Computed values

compound; space group; theory; density [g/cm³]; energy above competing phases [meV/atom]; cohesive energy [eV/atom]
CdBa2Sb2; Cmc2_1; GGA-PBE; 5.39; -26; 2.88